Simulation summary

a free-standing (-101) film of 5 cation layers cut from monoclinic (P21/c) ZrO2, bare by r2SCAN+rVV10 (remark: this method missed its lab check) → change from the bulk in the spacing between cation layers 1 and 2 (counted from the surface, mean of both faces) -13.1 %, change from the bulk in the spacing between cation layers 2 and 3 (counted from the surface, mean of both faces) -3.2 %